PBEsol run on Au8Sn2SiGeSb4 [C2/m] (remark: doubtful: the cell and its end members may not have kept one structure) finished: ΔH_mix relative to Au4SnGeSb2 (Imma) and Au4SnSiSb2 (Imma) = 0.210 meV per atom